Calculations on cadmium zinc oxide (CdZn2O3) in P3m1, trigonal (on the lattice of MgZn2O3) with DFT-PBE yield a mean distance to the nearest neighbour of 1.959 Å and a mean distance from the Cd site to its 4 nearest neighbours of 2.119 Å.
With DFT-PBE, we obtain for ordered ZnGa0.5Al1.5O4 in Cm, monoclinic (-3% uniaxial strain along [001], other dimensions held) a mean distance to the nearest neighbour of 1.897 Å, a shortest distance from Ga to its first shell of neighbours of 1.807 Å and a longest distance from Ga to its first shell of neighbours of 2.085 Å.
With PBE+D3(BJ), we obtain for Pt3TaS6Se2 in P2/m, monoclinic (+2% biaxial strain in the (100) plane, other dimensions held) a mean distance to the nearest neighbour of 2.444 Å, a shortest distance from Pt to its first shell of neighbours of 2.397 Å and a longest distance from Pt to its first shell of neighbours of 2.525 Å.
With DFT-PBEsol, we obtain for a free-standing 2D crystal of molybdenum ditelluride a mean distance to the nearest neighbour of 2.700 Å, a height between the outermost atoms of 3.605 Å, a lattice constant a of 3.483 Å and a mean distance from the Te site to its 3 nearest neighbours of 2.700 Å.
With DFT-PBEsol, we obtain for Al3In2NP4 in R3m, rhombohedral (on the lattice of In2Al3NAs4) a mean distance to the nearest neighbour of 2.346 Å and a mean distance from the P site to its 4 nearest neighbours of 2.491 Å.
With DFT-PBEsol, we obtain for α-germanium nitride (+3.6% uniaxial strain along [0001], other dimensions held) a mean distance to the nearest neighbour of 1.852 Å, a shortest distance from Ge to its first shell of neighbours of 1.843 Å and a longest distance from Ge to its first shell of neighbours of 1.880 Å.
With DFT-PBEsol, we obtain for zirconium titanium oxide (ZrTi2O6) in C2, monoclinic a mean distance to the nearest neighbour of 1.824 Å, a lattice constant a of 10.34 Å and a mean distance from the Zr site to its 4 nearest neighbours of 1.955 Å.
Calculations on cubic niobium nitride (on the lattice of ZrN) with DFT-PBEsol yield a mean distance to the nearest neighbour of 2.272 Å and a mean distance from the Nb site to its 6 nearest neighbours of 2.272 Å.
With DFT-PBE, we obtain for Sn3GeSi2 in P3m1, trigonal (+1% biaxial strain in the (10-10) plane, other dimensions held) a mean distance to the nearest neighbour of 2.586 Å, a shortest distance from Sn to its first shell of neighbours of 2.651 Å and a longest distance from Sn to its first shell of neighbours of 2.895 Å.
With DFT-PBEsol, we obtain for a free-standing 2D crystal of niobium molybdenum sulfide (NbMoS4) a mean distance to the nearest neighbour of 2.409 Å, a height between the outermost atoms of 3.115 Å, a lattice constant a of 3.234 Å, a lattice constant b of 5.610 Å and a mean distance from the Mo site to its 6 nearest neighbours of 2.405 Å.
With DFT-PBE, we obtain for barium titanium oxide (Ba3TiO5) in I4/mcm, tetragonal (+1% biaxial strain in the (110) plane, other dimensions held) a mean distance to the nearest neighbour of 2.254 Å, a shortest distance from O to its first shell of neighbours of 1.830 Å and a longest distance from O to its first shell of neighbours of 3.025 Å.
With DFT (LDA), we obtain for TaZr5C4Si2 in P-3m1 (on the lattice of TaTi5C4Si2) a mean distance to the nearest neighbour of 2.215 Å and a mean distance from the Zr site to its first shell of neighbours of 2.157 Å.
With DFT-PBEsol, we obtain for a free-standing 2D crystal of nickel oxide (+0.75% biaxial strain in its plane) a mean distance to the nearest neighbour of 1.901 Å, a height between the outermost atoms of 0.000 Å, a shortest distance from O to its first shell of neighbours of 1.901 Å and a longest distance from O to its first shell of neighbours of 1.901 Å.
Calculations on manganese zinc titanium oxide (MnZnTi2O6) in R3, rhombohedral (+0.75% shear strain between [1-100] and [11-20]) with DFT-PBE yield a mean distance to the nearest neighbour of 1.929 Å, a shortest distance from Ti to its first shell of neighbours of 1.887 Å and a longest distance from Ti to its first shell of neighbours of 2.121 Å.
With DFT-PBEsol, we obtain for palladium tin antimonide (PdSnSb2) in R3m, rhombohedral (+2.25% shear strain between [11-20] and [1-100]) a mean distance to the nearest neighbour of 2.648 Å, a shortest distance from Pd to its first shell of neighbours of 2.584 Å and a longest distance from Pd to its first shell of neighbours of 2.614 Å.
Calculations on ordered Hf0.25Ti0.25Zr0.5O2 in I-42m, tetragonal (+1.5% biaxial strain in the (110) plane, other dimensions held) with DFT-PBE yield a mean distance to the nearest neighbour of 1.996 Å, a shortest distance from O to its first shell of neighbours of 1.861 Å and a longest distance from O to its first shell of neighbours of 2.261 Å.